formula; case; theory; remark; closest approach of the projectile to any Cl atom [Å]; closest approach of the projectile to any Ge atom [Å]; closest approach of the projectile to any Si atom [Å]; greatest recoil energy of any of the slab's Si atoms [eV]; greatest recoil energy of any of the slab's Ge atoms [eV]; greatest recoil energy of any of the slab's Cl atoms [eV]
Cl-terminated Si0.5Ge0.5(100)-(2×1) (one Cl per dimer atom); one impact of a neutral 50 eV Ar atom, perpendicular incidence, path 1.58 Å from Cl lying 1.9 Å above the top and 1.82 Å from Si lying 2.5 Å below the top, slab temperature 0 K; r²SCAN molecular dynamics; one trajectory, not a mean; 1.82; 1.49; 1.89; 5.37; 15.08; 4.95